Simulation summary

With LDA on r2SCAN+rVV10 geometries, we obtain for a polar o-phase (Pca21) HfO₂ (001) film with 6 layers of metal ions and vacuum on both sides (polar axis [001], 1×2 slab with 2 OH⁻ added to the positively poled face and 2 H⁺ to the negatively poled face, 1 Hf replaced by Ba and 1 O removed per 52 Å² cell, Ba in the outermost cation layer of the positively poled face) (remark: the same calculation in r2SCAN+rVV10 missed its lab check; the doped film is only metastable with the dopants in the middle; includes a lasting rearrangement of the host with the dopants in the middle) a segregation energy from the film's middle (negative if favorable) of -2.218 eV per Ba.